| Compound | Space group | System | Functional | d_NN(H–O) [Å] | H–O stretching force constant for the nearest O atom [eV/Å²] | d(H–O) for the 2nd closest O atom [Å] | H–O stretching force constant for the 2nd nearest O atom [eV/Å²] | H–O distance (3rd nearest O atom) [Å] | H–O bond-stretching force constant k (3rd closest O atom) [eV/Å²] |
|---|---|---|---|---|---|---|---|---|---|
| monoclinic HfO2 | P2_1/c, no. 14 | hydrogen interstitial defect (H(i)), net charge +1 e | HSE06 | 0.97 | 42.8 | 1.90 | -1.0 | 2.27 | -0.6 |